Relaxed structures from a DFT study of a Si vacancy near the interface of Si2N2O on Si(001)

They can include metastable forms and reference structures, such as a clean host or a free molecule. Learned potentials proposed many of the starting structures, and made any amorphous part.

A periodic cell (H8N50O25Si160, charge -3, net moment 1 μB), relaxed in r2SCAN:
243
Lattice="11.5491 0 0 0 11.5491 0 -0.0578 0.2343 28.0609" pbc="T T T"
O 7.345 7.457 0.088
N 11.309 0.192 0.204
N 1.891 4.535 0.72
Si 6.57 11.485 0.736
Si 9.521 3.931 0.828
Si 1.381 0.094 0.907
Si 5.893 7.577 0.886
Si 1.298 7.704 0.877
Si 9.692 0.098 1.009
Si 10.431 7.816 0.985
Si 2.958 3.149 1.131
Si 5.218 3.546 1.417
Si 1.816 5.754 2.033
Si 1.894 9.642 2.032
Si 9.605 5.899 2.122
Si 5.956 9.599 2.076
Si 9.61 2.057 2.28
Si 5.677 5.699 2.279
Si 9.746 9.674 2.272
Si 5.77 1.484 2.446
Si 2.103 1.565 2.634
Si 3.902 9.812 3.314
Si 11.517 5.718 3.523
Si 3.715 5.804 3.535
Si 7.682 5.848 3.525
Si 0.02 2.011 3.614
Si 7.722 1.952 3.633
Si 7.773 9.627 3.574
Si 0.103 9.724 3.613
Si 3.862 0.522 4.204
Si 3.829 3.741 4.732
Si 3.807 7.859 4.753
Si 7.68 3.925 4.912
Si 0.021 7.721 4.869
Si 7.695 7.734 4.941
Si 7.746 11.574 4.948
Si 0.027 0.089 4.978
Si 0.001 3.901 4.981
Si 5.647 0.173 6.021
Si 2.098 0.172 6.07
Si 2.001 3.941 6.212
Si 5.686 3.986 6.177
Si 1.951 7.81 6.223
Si 5.703 7.802 6.208
Si 9.597 3.913 6.28
Si 9.644 7.741 6.27
Si 9.644 11.587 6.311
Si 5.752 2.033 7.509
Si 1.951 9.802 7.505
Si 5.701 9.807 7.48
Si 1.94 2.012 7.555
Si 9.607 1.993 7.634
Si 9.62 5.824 7.643
Si 1.948 5.854 7.568
Si 5.739 5.866 7.584
Si 9.627 9.673 7.648
Si 0.019 2.019 8.944
Si 3.852 2.04 8.923
Si 7.646 2.021 8.937
Si 0.048 9.729 8.941
Si 3.837 9.749 8.931
Si 7.627 9.743 8.915
Si 0.033 5.829 8.951
Si 3.832 5.84 8.972
Si 7.661 5.85 8.966
Si 0.005 0.113 10.317
Si 3.842 0.144 10.304
Si 7.655 0.12 10.322
Si 0.032 7.766 10.272
Si 3.835 7.791 10.27
Si 7.65 7.802 10.277
Si 0.012 3.917 10.356
Si 3.824 3.915 10.365
Si 7.665 3.915 10.356
Si 5.731 7.747 11.65
Si 9.621 7.77 11.575
Si 5.735 0.137 11.71
Si 9.613 0.117 11.658
Si 1.929 0.179 11.684
Si 5.74 3.893 11.742
Si 9.617 3.91 11.71
Si 1.935 7.782 11.656
Si 1.908 3.913 11.774
Si 5.7 9.691 12.947
Si 9.626 9.681 12.912
Si 1.914 9.762 12.93
Si 9.584 5.886 13.005
Si 9.655 1.994 13.124
Si 5.75 5.832 13.067
Si 1.936 5.887 13.078
Si 1.899 2.011 13.228
Si 5.725 2.017 13.206
Si 7.667 9.561 14.182
Si 3.782 9.708 14.323
Si 0.002 9.836 14.258
Si 7.683 5.796 14.431
Si 11.503 6.003 14.358
Si 7.734 1.951 14.494
Si 3.859 5.816 14.488
Si 3.797 1.995 14.687
Si 11.516 2.046 14.659
Si -0.023 8.004 15.649
Si 7.656 11.387 15.575
Si 3.779 7.814 15.711
Si 7.593 7.761 15.709
Si 0.008 4.193 15.823
Si 7.816 3.903 15.872
Si 3.796 11.456 15.899
Si 11.439 11.503 15.927
Si 3.807 4.013 16.065
Si 9.551 8.23 16.891
Si 5.846 10.689 16.876
Si 1.851 7.873 17.075
Si 5.649 8.18 17.056
Si 9.361 11.123 17.146
Si 5.892 3.665 17.203
Si 9.734 4.438 17.284
Si 1.802 4.651 17.307
Si 1.824 11.114 17.254
O 9.277 1.005 18.002
N 1.686 6.309 18.035
N 1.901 9.453 17.996
N 9.09 9.599 18.052
N 6.074 2.185 18.259
H 10.053 3.372 18.26
Si 9.768 6.593 18.449
O 5.317 7.26 18.434
O 1.507 3.516 18.493
N 1.927 0.665 18.616
N 6.296 4.685 18.621
Si 6.149 0.483 18.713
N 8.261 7.161 19.098
Si 1.726 2.217 19.426
Si 5.494 5.969 19.422
Si 8.838 1.451 19.482
Si 6.627 3.255 19.495
Si 8.296 8.858 19.478
N 11.02 7.05 19.643
N 4.852 11.206 19.608
Si 3.312 0.344 19.716
Si 1.115 6.554 19.686
Si 1.665 9.455 19.701
N 7.488 0.469 19.878
H 7.918 6.678 19.923
N 3.365 2.049 19.989
N 8.228 3.009 19.958
N 4.101 5.129 20.009
O 6.813 9.378 19.972
O 0.091 9.655 20.073
O 10.116 1.174 20.442
N 2.115 7.907 20.353
N 2.529 10.634 20.63
Si 4.112 3.41 20.683
Si 10.84 8.392 20.73
O 5.705 3.112 20.847
N 1.333 5.315 20.799
O 6.255 6.459 20.841
Si 5.497 10.006 20.766
N 0.799 2.505 20.947
N 9.227 8.806 20.945
Si 2.992 5.47 21.254
N 4.732 8.579 21.472
Si 7.471 0.336 21.596
Si 10.833 2.081 21.586
Si 8.41 3.265 21.671
O 10.021 3.504 21.781
Si 1.333 3.908 21.823
Si 3.073 8.121 21.83
N 3.053 3.88 21.899
N 6.001 11.139 22.002
H 7.668 4.44 22.099
Si 5.907 7.415 22.14
O 11.494 8.133 22.198
Si 2.408 10.777 22.306
N 8.683 10.976 22.353
N 8.016 1.774 22.485
N 3.06 6.571 22.534
Si 8.679 9.289 22.493
N 7.203 8.396 22.787
O 1.059 11.442 22.841
O 3.597 11.694 22.822
N 2.551 9.247 22.992
N 10.727 1.433 23.202
Si 5.134 0.319 23.266
Si 9.119 0.727 23.412
N 5.118 2.037 23.407
H 5.989 2.548 23.454
N 0.79 4.281 23.464
N 5.378 6.331 23.498
H 6.914 8.588 23.748
Si 11.072 8.041 23.764
Si 0.774 1.096 23.896
N 9.734 9.133 23.919
N 2.137 2.148 23.989
Si 3.763 5.945 24.014
O 7.883 5.861 23.955
N 10.484 6.474 23.992
Si 3.81 2.576 24.344
N 3.46 4.297 24.495
Si 11.306 5.091 24.483
Si 6.471 5.96 24.724
Si 2.171 9.338 24.657
Si 1.842 3.699 24.761
N 0.869 8.168 24.834
N 5.484 11.363 24.847
Si 9.176 5.885 24.88
N 8.554 11.601 24.921
H 1.702 10.656 24.964
N 9.887 4.333 25.105
H 5.387 10.401 25.139
Si 9.23 10.063 25.289
O 0.518 0.716 25.444
N 3.221 6.791 25.411
O 6.362 4.599 25.586
O 6.444 7.266 25.704
O 3.455 9.301 25.724
N 0.744 5.471 25.901
Si 1.529 6.961 25.876
N 4.042 1.969 25.979
Si 5.424 0.98 26.115
N 6.868 1.983 26.145
O 8.102 9.234 26.124
O 8.878 6.688 26.253
O 10.444 10.483 26.28
Si 8.262 1.006 26.398
N 9.803 1.761 26.392
N 1.589 3.183 26.42
Si 10.976 0.479 26.588
Si 9.781 3.451 26.56
Si 7.703 7.754 26.61
Si 3.541 7.957 26.662
Si 6.823 3.586 26.816
Si 2.788 2.143 27.169
Si 0.873 4.418 27.384
N 1.965 7.708 27.356
N 8.372 3.902 27.467
O 5.46 11.701 27.514
O 2.276 0.645 27.635
H 9.93 8.202 27.647
O 4.706 7.968 27.742
N 10.829 4.042 27.786
O 5.681 3.784 27.905
N 8.156 0.28 28.001

A periodic cell (H8N50O25Si160, charge -3, net moment 1 μB), relaxed in r2SCAN:
243
Lattice="11.5491 0 0 0 11.5491 0 -0.0578 0.2343 28.0609" pbc="T T T"
O 7.33 7.533 0.115
N 11.322 0.164 0.181
O 6.123 3.032 0.305
N 1.908 4.603 0.721
Si 6.579 11.457 0.652
Si 9.574 3.953 0.83
Si 1.266 7.759 0.846
Si 1.38 0.104 0.9
Si 5.85 7.621 0.87
Si 9.709 0.105 0.986
Si 10.407 7.865 0.97
Si 2.891 3.171 1.167
Si 6.141 2.035 1.692
Si 1.787 5.836 2.017
Si 1.871 9.674 2.033
Si 9.594 5.941 2.099
Si 5.914 9.659 2.094
Si 9.67 2.075 2.25
Si 5.633 5.749 2.287
Si 9.72 9.707 2.27
Si 2.03 1.545 2.619
Si 4.627 3.57 2.593
Si 3.853 9.915 3.334
Si 7.722 2.077 3.468
Si 11.5 5.771 3.508
Si 7.659 5.941 3.496
Si 3.681 6.13 3.511
Si 0.009 2.014 3.617
Si 7.743 9.687 3.557
Si 0.076 9.755 3.607
Si 3.674 0.453 4.482
Si 7.616 0.131 4.84
Si 7.71 3.995 4.838
Si 3.894 4.13 4.765
Si 3.795 8.048 4.811
Si 11.522 3.929 4.935
Si 0.002 7.761 4.87
Si 7.686 7.804 4.937
Si 11.494 0.109 4.977
Si 1.971 0.143 6.148
Si 5.591 0.162 6.068
Si 1.969 3.93 6.154
Si 5.771 4.026 6.181
Si 1.923 7.85 6.234
Si 5.712 7.859 6.227
Si 9.525 0.098 6.251
Si 9.591 3.948 6.258
Si 9.627 7.79 6.267
Si 5.74 2.052 7.498
Si 1.97 5.86 7.528
Si 5.742 9.83 7.534
Si 1.938 2.035 7.554
Si 9.583 2.025 7.608
Si 5.753 5.91 7.583
Si 9.613 5.86 7.622
Si 9.584 9.733 7.62
Si 1.919 9.792 7.564
Si -0.001 2.045 8.925
Si 7.636 2.039 8.928
Si 3.852 2.067 8.92
Si 0.037 5.841 8.916
Si 0 9.764 8.944
Si 3.844 9.766 8.942
Si 3.836 5.851 8.959
Si 7.671 5.867 8.969
Si 7.638 9.743 8.958
Si 0 0.143 10.317
Si 7.658 0.139 10.327
Si 3.843 0.164 10.304
Si 0.006 3.941 10.342
Si 0.024 7.779 10.252
Si 3.837 7.801 10.266
Si 7.664 7.802 10.3
Si 3.823 3.934 10.365
Si 7.661 3.928 10.353
Si 5.732 7.748 11.65
Si 1.93 7.793 11.641
Si 9.633 7.759 11.585
Si 9.613 0.133 11.661
Si 1.929 0.196 11.68
Si 5.737 0.151 11.709
Si 5.739 3.902 11.741
Si 9.617 3.916 11.703
Si 1.902 3.925 11.763
Si 5.702 9.698 12.941
Si 9.632 9.684 12.904
Si 1.917 9.77 12.919
Si 9.593 5.881 13.011
Si 9.659 2.004 13.125
Si 5.751 5.837 13.068
Si 1.938 5.897 13.068
Si 1.9 2.024 13.223
Si 5.726 2.025 13.206
Si 7.67 9.561 14.177
Si 3.786 9.707 14.319
Si 0.007 9.833 14.252
Si 7.686 5.795 14.431
Si 11.512 5.995 14.359
Si 7.737 1.955 14.494
Si 3.86 5.817 14.486
Si -0.028 2.047 14.659
Si 3.799 1.998 14.687
Si -0.018 7.999 15.643
Si 7.66 11.388 15.57
Si 3.788 7.814 15.712
Si 7.594 7.761 15.706
Si 0.021 4.186 15.824
Si 7.821 3.903 15.872
Si 3.799 11.455 15.895
Si 11.445 11.498 15.92
Si 3.817 4.014 16.062
Si 9.556 8.222 16.883
Si 5.85 10.683 16.867
Si 1.856 7.866 17.068
Si 5.656 8.175 17.064
Si 9.368 11.117 17.138
Si 5.9 3.663 17.203
Si 1.827 11.107 17.247
Si 9.743 4.431 17.277
Si 1.815 4.642 17.303
O 9.294 0.999 17.996
N 1.7 6.3 18.03
N 1.899 9.445 17.994
N 9.097 9.592 18.048
N 6.082 2.178 18.259
H 10.061 3.368 18.258
Si 9.773 6.582 18.438
O 1.525 3.513 18.497
O 5.332 7.256 18.452
N 1.937 0.66 18.611
N 6.307 4.679 18.627
Si 6.158 0.473 18.704
N 8.268 7.148 19.099
Si 1.739 2.21 19.423
Si 5.506 5.96 19.434
Si 8.851 1.444 19.473
Si 6.637 3.246 19.493
Si 8.306 8.847 19.471
N 11.033 7.035 19.628
N 4.863 11.189 19.602
Si 3.325 0.333 19.704
Si 1.131 6.542 19.678
Si 1.675 9.439 19.698
N 7.502 0.458 19.866
H 7.935 6.667 19.929
N 3.377 2.036 19.991
N 8.24 2.999 19.954
N 4.109 5.115 20.006
O 6.828 9.362 19.986
O 0.108 9.633 20.099
N 2.138 7.894 20.347
O 10.128 1.168 20.439
N 2.544 10.622 20.616
Si 4.123 3.399 20.681
Si 10.846 8.363 20.726
O 5.717 3.101 20.848
N 1.349 5.313 20.804
Si 5.508 9.989 20.765
N 0.812 2.5 20.946
O 6.248 6.429 20.876
N 9.237 8.793 20.937
Si 3.009 5.462 21.254
N 4.76 8.565 21.508
Si 7.483 0.324 21.58
Si 10.845 2.075 21.581
Si 8.422 3.257 21.664
O 10.032 3.497 21.78
Si 1.347 3.904 21.82
Si 3.093 8.115 21.824
N 3.067 3.871 21.901
N 6.013 11.132 21.987
H 7.683 4.435 22.094
Si 5.923 7.371 22.194
O 11.481 8.053 22.191
Si 2.41 10.774 22.287
N 8.686 10.958 22.342
N 8.027 1.761 22.473
N 3.1 6.566 22.531
Si 8.685 9.268 22.484
N 7.255 8.308 22.829
O 1.075 11.462 22.824
O 3.601 11.687 22.807
N 2.525 9.24 22.968
Si 5.138 0.325 23.232
N 10.736 1.428 23.199
Si 9.131 0.714 23.393
N 5.117 2.043 23.396
H 5.989 2.553 23.411
N 0.806 4.288 23.46
N 5.399 6.285 23.587
Si 11.041 7.99 23.751
H 7.04 8.417 23.82
Si 0.79 1.105 23.891
N 9.747 9.123 23.9
N 2.15 2.159 24.004
Si 3.767 5.946 24.025
N 10.407 6.44 24.003
O 7.794 5.587 24.167
Si 3.82 2.588 24.345
N 3.468 4.304 24.503
Si 11.303 5.084 24.468
Si 2.12 9.321 24.623
Si 1.852 3.716 24.777
N 0.849 8.118 24.801
N 5.505 11.373 24.803
Si 6.396 5.879 24.911
H 1.584 10.608 24.937
N 8.577 11.585 24.904
Si 9.156 5.805 24.958
N 9.94 4.287 25.13
H 5.462 10.407 25.094
Si 9.256 10.05 25.268
O 0.552 0.729 25.444
N 3.221 6.803 25.415
O 6.463 7.278 25.745
O 3.409 9.329 25.685
N 0.763 5.459 25.881
Si 1.529 6.956 25.866
N 4.09 1.995 25.99
O 6.173 4.653 25.986
Si 5.46 0.981 26.067
N 6.91 1.987 26.107
O 8.132 9.227 26.113
O 10.485 10.463 26.242
O 8.887 6.673 26.302
Si 8.29 0.992 26.365
N 9.832 1.734 26.39
N 1.644 3.202 26.447
Si 11.003 0.455 26.569
Si 9.837 3.417 26.578
Si 7.728 7.765 26.643
Si 3.517 8.002 26.639
Si 6.864 3.499 26.982
Si 2.846 2.173 27.192
N 1.943 7.741 27.335
Si 0.905 4.44 27.385
O 5.497 11.624 27.421
N 8.444 3.904 27.466
H 9.888 8.269 27.642
O 2.316 0.684 27.662
O 4.687 8.043 27.714
N 10.882 4.028 27.798
N 8.175 0.256 27.968

A periodic cell (H8N50O25Si160, charge -2), relaxed in r2SCAN:
243
Lattice="11.5491 0 0 0 11.5491 0 -0.0578 0.2343 28.0609" pbc="T T T"
O 6.027 3.146 0.059
O 7.342 7.401 0.103
N 11.297 0.253 0.179
N 3.481 3.325 0.367
Si 9.482 3.92 0.744
Si 6.518 11.5 0.758
Si 1.35 0.374 0.946
Si 5.872 7.529 0.875
Si 1.361 7.733 0.94
Si 9.674 0.129 0.987
Si 10.48 7.805 1.01
Si 4.962 3.406 1.25
Si 2.036 3.894 1.24
Si 1.91 9.808 2.005
Si 9.622 5.877 2.1
Si 5.958 9.569 2.061
Si 5.565 5.604 2.198
Si 9.762 9.694 2.243
Si 9.442 2.083 2.258
Si 1.937 5.925 2.37
Si 5.54 1.498 2.567
Si 1.793 1.964 2.582
Si 3.921 9.832 3.331
Si 7.633 5.8 3.451
Si 7.572 1.979 3.631
Si 11.485 5.792 3.605
Si 7.787 9.625 3.551
Si 0.113 9.783 3.596
Si 11.333 2.079 3.658
Si 3.83 5.891 3.731
Si 4.05 0.449 4.379
Si 3.849 3.754 4.783
Si 7.654 3.943 4.924
Si 7.688 7.713 4.896
Si 0.001 7.801 4.896
Si 3.879 7.94 4.851
Si 7.77 11.58 4.926
Si 0.014 0.145 4.961
Si 11.497 3.949 5.03
Si 2.107 0.264 6.035
Si 5.743 0.142 6.115
Si 1.986 3.975 6.215
Si 5.691 4.014 6.226
Si 1.957 7.851 6.231
Si 9.656 0.064 6.32
Si 9.56 3.962 6.315
Si 5.764 7.844 6.268
Si 9.62 7.775 6.276
Si 5.781 2.056 7.543
Si 1.983 9.857 7.486
Si 9.605 2.022 7.643
Si 1.958 2.062 7.568
Si 1.948 5.887 7.572
Si 5.759 5.892 7.625
Si 5.765 9.812 7.57
Si 9.606 5.868 7.672
Si 9.614 9.705 7.664
Si 0.024 2.036 8.943
Si 3.868 2.061 8.938
Si 0.063 9.766 8.925
Si 3.848 9.777 8.947
Si 7.663 2.041 8.971
Si 0.036 5.854 8.957
Si 3.832 5.866 8.98
Si 7.669 5.884 9.012
Si 7.662 9.776 8.992
Si 0.011 0.135 10.319
Si 3.853 0.17 10.321
Si 0.046 7.796 10.264
Si 3.835 7.813 10.281
Si 7.663 7.825 10.322
Si 7.674 0.157 10.371
Si 0.022 3.935 10.356
Si 3.835 3.94 10.374
Si 7.678 3.937 10.379
Si 9.645 7.794 11.588
Si 9.635 0.138 11.687
Si 1.934 0.193 11.693
Si 5.739 0.157 11.739
Si 9.634 3.924 11.726
Si 1.939 7.802 11.663
Si 5.731 7.769 11.667
Si 1.915 3.929 11.784
Si 5.747 3.912 11.76
Si 9.641 9.697 12.929
Si 1.919 9.775 12.938
Si 9.597 5.903 13.009
Si 5.704 9.708 12.964
Si 9.671 2.01 13.148
Si 1.938 5.905 13.084
Si 5.756 5.852 13.08
Si 1.904 2.024 13.236
Si 5.732 2.037 13.229
Si 7.677 9.569 14.185
Si 3.785 9.719 14.328
Si 0.013 9.85 14.269
Si 7.693 5.806 14.431
Si 11.506 6.016 14.362
Si 7.746 1.957 14.504
Si 3.864 5.826 14.488
Si 3.801 2.003 14.691
Si -0.021 2.059 14.67
Si 7.661 11.386 15.585
Si 3.78 7.82 15.714
Si 7.603 7.768 15.712
Si -0.018 8.016 15.656
Si 0.009 4.21 15.827
Si 7.823 3.912 15.877
Si 3.799 11.458 15.907
Si 11.443 11.512 15.937
Si 3.817 4.022 16.07
Si 9.555 8.232 16.902
Si 5.849 10.7 16.891
Si 1.853 7.874 17.077
Si 5.654 8.178 17.061
Si 5.904 3.679 17.219
Si 9.364 11.124 17.161
Si 9.74 4.433 17.298
Si 1.805 4.647 17.315
Si 1.826 11.111 17.26
O 9.279 1.008 18.004
N 1.69 6.307 18.024
N 1.9 9.45 17.989
N 9.096 9.597 18.057
N 6.085 2.194 18.257
H 10.068 3.36 18.26
O 5.329 7.267 18.438
O 1.506 3.499 18.477
Si 9.766 6.588 18.453
N 1.927 0.653 18.617
N 6.315 4.696 18.627
Si 6.149 0.49 18.728
N 8.258 7.155 19.095
Si 1.729 2.205 19.42
Si 5.502 5.973 19.432
Si 8.844 1.447 19.49
Si 6.644 3.261 19.501
Si 8.299 8.851 19.488
N 11.02 7.044 19.635
N 4.856 11.201 19.617
Si 3.314 0.334 19.722
Si 1.116 6.552 19.678
Si 1.657 9.449 19.697
N 7.49 0.469 19.88
H 7.918 6.673 19.923
N 3.374 2.042 19.968
N 8.242 3.006 19.963
N 4.103 5.126 19.988
O 6.817 9.373 19.968
O 0.083 9.643 20.061
N 2.114 7.903 20.341
O 10.122 1.155 20.442
N 2.523 10.621 20.623
Si 4.117 3.404 20.666
Si 10.84 8.383 20.733
O 5.711 3.115 20.84
N 1.333 5.304 20.774
Si 5.504 9.998 20.774
N 0.801 2.486 20.93
O 6.25 6.452 20.858
N 9.225 8.786 20.95
Si 2.993 5.462 21.235
N 4.736 8.573 21.475
Si 7.481 0.323 21.6
Si 10.843 2.055 21.591
Si 8.427 3.253 21.681
O 10.038 3.483 21.78
Si 1.332 3.895 21.793
Si 3.074 8.116 21.821
N 3.05 3.87 21.868
N 6.017 11.121 22.011
H 7.686 4.431 22.102
Si 5.904 7.404 22.166
O 11.5 8.129 22.197
Si 2.406 10.758 22.302
N 8.7 10.96 22.338
N 8.03 1.758 22.487
N 3.057 6.564 22.512
Si 8.677 9.275 22.5
N 7.215 8.363 22.806
O 1.063 11.425 22.843
O 3.604 11.684 22.773
N 2.548 9.231 22.994
N 10.74 1.411 23.208
Si 5.126 0.306 23.257
Si 9.129 0.701 23.414
N 5.131 2.025 23.374
H 6.018 2.506 23.45
N 0.787 4.265 23.427
N 5.359 6.347 23.534
Si 11.051 8.015 23.758
H 6.946 8.533 23.777
Si 0.798 1.084 23.9
N 10.428 6.452 23.929
N 9.726 9.113 23.922
N 2.168 2.133 23.951
O 7.804 5.726 24.028
Si 3.739 5.954 24.005
Si 3.837 2.595 24.312
N 3.458 4.303 24.436
Si 11.284 5.082 24.424
Si 1.853 3.685 24.699
Si 2.138 9.315 24.655
Si 6.408 5.946 24.796
N 0.839 8.148 24.84
Si 9.151 5.844 24.863
N 5.414 11.356 24.854
N 8.529 11.546 24.902
N 9.88 4.293 25.026
H 1.668 10.633 24.954
H 5.244 10.408 25.162
Si 9.241 10.038 25.298
N 3.182 6.775 25.411
O 0.562 0.733 25.46
O 6.185 4.645 25.75
O 6.461 7.293 25.709
O 3.404 9.284 25.744
N 0.661 5.485 25.861
Si 1.488 6.941 25.894
N 6.887 1.972 26.028
N 4.108 2.075 25.968
Si 5.424 1.004 26.092
O 8.895 6.673 26.234
O 8.151 9.219 26.189
N 9.779 1.729 26.317
O 10.467 10.491 26.261
Si 8.243 0.975 26.36
N 1.621 3.224 26.354
Si 9.748 3.417 26.472
Si 10.98 0.49 26.565
Si 7.727 7.734 26.63
Si 3.515 7.931 26.666
Si 6.825 3.527 26.796
Si 2.928 2.418 27.174
Si 0.794 4.387 27.313
N 8.366 3.926 27.36
N 1.958 7.648 27.396
O 5.437 11.773 27.519
N 10.769 3.974 27.711
O 4.704 7.967 27.721
H 10.027 8.164 27.652
O 2.369 1.007 27.8
N 8.111 0.321 28.002

A periodic cell (H8N50O25Si160, charge -2), relaxed in r2SCAN:
243
Lattice="11.5491 0 0 0 11.5491 0 -0.0578 0.2343 28.0609" pbc="T T T"
O 7.329 7.529 0.114
N 11.33 0.171 0.188
O 6.124 3.04 0.306
Si 6.578 11.458 0.646
N 1.903 4.592 0.731
Si 9.57 3.957 0.825
Si 1.259 7.752 0.84
Si 1.386 0.094 0.905
Si 5.85 7.62 0.864
Si 9.711 0.108 0.985
Si 10.399 7.866 0.965
Si 2.897 3.168 1.169
Si 6.148 2.042 1.688
Si 1.782 5.833 2.018
Si 1.865 9.662 2.034
Si 9.589 5.944 2.1
Si 5.913 9.658 2.091
Si 9.672 2.079 2.246
Si 5.627 5.756 2.295
Si 9.72 9.708 2.27
Si 2.039 1.543 2.637
Si 4.63 3.571 2.595
Si 3.845 9.902 3.331
Si 7.725 2.084 3.466
Si 11.493 5.771 3.51
Si 7.655 5.944 3.503
Si 3.674 6.134 3.511
Si 0.007 2.013 3.622
Si 7.739 9.69 3.557
Si 0.071 9.752 3.61
Si 3.643 0.436 4.476
Si 7.607 0.139 4.833
Si 7.71 3.997 4.84
Si 3.896 4.139 4.765
Si 3.79 8.046 4.815
Si 11.519 3.931 4.935
Si -0.002 7.76 4.872
Si 7.682 7.81 4.939
Si 11.48 0.107 4.977
Si 5.58 0.172 6.059
Si 1.969 3.928 6.149
Si 1.955 0.137 6.151
Si 5.77 4.033 6.181
Si 1.919 7.849 6.236
Si 5.709 7.864 6.229
Si 9.51 0.1 6.25
Si 9.589 3.948 6.261
Si 9.623 7.791 6.27
Si 5.736 2.058 7.495
Si 1.971 5.855 7.529
Si 5.743 9.841 7.528
Si 1.936 2.034 7.55
Si 9.577 2.024 7.61
Si 5.753 5.914 7.586
Si 9.611 5.859 7.627
Si 9.58 9.736 7.625
Si 1.914 9.79 7.567
Si -0.003 2.04 8.922
Si 7.628 2.038 8.925
Si 3.846 2.069 8.917
Si 0.038 5.837 8.917
Si -0.005 9.763 8.947
Si 3.845 9.769 8.938
Si 3.836 5.852 8.958
Si 7.669 5.866 8.974
Si 7.632 9.742 8.961
Si 0.026 7.775 10.25
Si -0.002 0.141 10.316
Si 7.657 0.14 10.326
Si 3.843 0.169 10.302
Si 0.004 3.935 10.339
Si 3.839 7.804 10.261
Si 7.667 7.802 10.303
Si 3.821 3.935 10.364
Si 7.657 3.925 10.352
Si 5.733 7.747 11.649
Si 1.932 7.794 11.637
Si 9.636 7.752 11.583
Si 5.735 0.149 11.713
Si 9.612 0.13 11.662
Si 1.928 0.193 11.681
Si 5.737 3.901 11.746
Si 9.615 3.912 11.705
Si 1.9 3.925 11.766
Si 5.704 9.695 12.94
Si 9.637 9.679 12.901
Si 1.919 9.766 12.919
Si 9.596 5.877 13.011
Si 9.661 2 13.13
Si 5.753 5.838 13.069
Si 1.935 5.899 13.068
Si 1.9 2.021 13.223
Si 5.73 2.023 13.211
Si 7.676 9.556 14.169
Si 3.787 9.704 14.314
Si 0.01 9.834 14.25
Si 7.689 5.79 14.426
Si 11.51 5.997 14.359
Si 7.741 1.949 14.495
Si 3.86 5.815 14.48
Si -0.026 2.046 14.658
Si 3.799 1.994 14.679
Si -0.016 8.002 15.645
Si 7.665 11.376 15.569
Si 3.784 7.81 15.709
Si 7.601 7.757 15.703
Si 0.02 4.192 15.826
Si 7.822 3.901 15.873
Si 3.801 11.448 15.893
Si 11.448 11.498 15.921
Si 3.818 4.012 16.06
Si 9.557 8.221 16.888
Si 5.853 10.687 16.873
Si 1.857 7.866 17.072
Si 5.657 8.167 17.059
Si 9.37 11.115 17.144
Si 5.902 3.67 17.21
Si 9.744 4.425 17.285
Si 1.814 4.638 17.311
Si 1.829 11.106 17.253
O 9.293 1 17.993
N 1.702 6.298 18.026
N 1.901 9.444 17.992
N 9.101 9.589 18.047
N 6.085 2.183 18.254
H 10.072 3.357 18.257
Si 9.774 6.578 18.442
O 5.337 7.261 18.448
O 1.521 3.508 18.494
N 1.94 0.66 18.609
N 6.31 4.685 18.626
Si 6.16 0.478 18.709
N 8.269 7.148 19.097
Si 1.74 2.208 19.427
Si 5.507 5.964 19.437
Si 8.854 1.447 19.474
Si 6.642 3.25 19.494
Si 8.309 8.846 19.476
N 11.035 7.033 19.625
N 4.865 11.189 19.598
Si 3.327 0.334 19.706
Si 1.134 6.541 19.68
Si 1.676 9.439 19.699
N 7.504 0.462 19.864
H 7.934 6.667 19.928
N 3.38 2.038 19.987
N 8.244 3.003 19.951
N 4.111 5.117 20.003
O 6.829 9.364 19.977
O 0.107 9.63 20.092
N 2.139 7.893 20.344
O 10.132 1.168 20.436
N 2.543 10.623 20.615
Si 4.126 3.4 20.682
Si 10.846 8.362 20.725
O 5.721 3.102 20.845
N 1.352 5.31 20.8
Si 5.51 9.99 20.765
N 0.816 2.498 20.946
O 6.252 6.434 20.874
N 9.238 8.793 20.938
Si 3.012 5.462 21.254
N 4.762 8.566 21.505
Si 7.485 0.326 21.581
Si 10.848 2.074 21.582
Si 8.427 3.26 21.664
O 10.037 3.498 21.776
Si 1.351 3.901 21.821
Si 3.094 8.116 21.825
N 3.071 3.872 21.901
N 6.014 11.135 21.984
H 7.688 4.439 22.091
Si 5.925 7.373 22.196
O 11.482 8.052 22.189
Si 2.411 10.777 22.287
N 8.689 10.96 22.342
N 8.031 1.763 22.471
N 3.101 6.567 22.529
Si 8.687 9.27 22.487
N 7.255 8.312 22.828
O 1.077 11.466 22.825
O 3.603 11.694 22.797
N 2.527 9.243 22.969
Si 5.139 0.329 23.23
N 10.738 1.429 23.201
Si 9.134 0.715 23.394
N 5.117 2.046 23.398
H 5.99 2.556 23.42
N 0.806 4.287 23.455
N 5.4 6.287 23.585
Si 11.042 7.99 23.75
H 7.038 8.425 23.819
Si 0.792 1.107 23.893
N 9.75 9.125 23.902
N 2.149 2.164 24.008
Si 3.768 5.947 24.023
N 10.406 6.439 24.002
O 7.794 5.587 24.167
Si 3.818 2.592 24.346
N 3.468 4.307 24.506
Si 11.3 5.08 24.46
Si 2.117 9.321 24.624
Si 1.85 3.724 24.784
N 0.85 8.114 24.8
N 5.505 11.373 24.799
Si 6.396 5.881 24.91
H 1.575 10.606 24.936
N 8.581 11.588 24.906
Si 9.156 5.806 24.956
N 9.939 4.286 25.127
H 5.463 10.406 25.089
Si 9.259 10.051 25.272
O 0.554 0.73 25.447
N 3.224 6.805 25.413
O 6.463 7.28 25.744
O 3.401 9.333 25.692
N 0.776 5.444 25.869
Si 1.531 6.95 25.859
N 4.09 1.994 25.992
O 6.171 4.655 25.985
Si 5.461 0.98 26.063
N 6.91 1.987 26.11
O 8.134 9.229 26.116
O 8.888 6.673 26.302
O 10.484 10.466 26.252
Si 8.292 0.994 26.366
N 9.834 1.736 26.399
N 1.645 3.195 26.454
Si 11.006 0.458 26.573
Si 9.837 3.419 26.576
Si 7.728 7.766 26.641
Si 3.514 8.002 26.638
Si 6.863 3.502 26.979
Si 2.849 2.169 27.192
N 1.939 7.73 27.334
Si 0.906 4.434 27.385
O 5.497 11.622 27.418
N 8.443 3.906 27.464
H 9.881 8.269 27.638
O 2.325 0.68 27.675
O 4.682 8.041 27.717
N 10.88 4.036 27.797
N 8.176 0.257 27.973
